DFT results

The (100) surface of SrPdSb (space group I4_1md) (film thickness 9.0 Å) was studied in hybrid DFT (HSE06), where its D(E) averaged from about 0.2 eV below to about 0.2 eV above E_F equals 0.550 states/eV per atom.
Within DFT (LDA), the (101) surface of ordered Zr2Ge0.5Si0.5 (space group P4/mcc) (film thickness 8.3 Å) is found to have a WF of 3.69 eV.
Within HSE06+D3(BJ), a sheet of Mn2CoO6 (space group C2/m) (layer count 2) (remark: not the ground state) is found to have a calculated VBM–CBM gap of 2.69 eV.
Within DFT (r2SCAN), ordered Zr0.5Ti0.5TaSi4 (space group Amm2) is found to have a D(E) averaged from about 0.4 eV below to about 0.4 eV above E_F of 0.388 states/eV per atom.
Within hybrid DFT (HSE06), a (100) film of Ir8Rh (thickness ≈ 8 Å, indexed as {110} in the underlying cubic cell, Ni substituted for the outermost Ir) (remark: doubtful) is found to have a WF of 4.33 eV.
The (11-20) surface of B2PSb (space group R3m) (film thickness 8.6 Å) was studied in DFT (r2SCAN), where its surface energy equals 1.19 J m⁻².
Within DFT (r2SCAN), the (001) surface of MgZn2 (space group C2/c) (film thickness 4.8 Å) is found to have an avg. NN distance r_NN of 2.740 Å, a slab thickness between the outermost nuclei of 2.888 Å and a minimum nearest-neighbour distance of 2.718 Å.
Within r2SCAN-L, the (100) surface of BaIrPtGa2 (space group P4/nmm) (6.6 Å film) (remark: doubtful: it includes the strain energy of another functional's geometry) is found to have a surface energy of 0.94 J m⁻².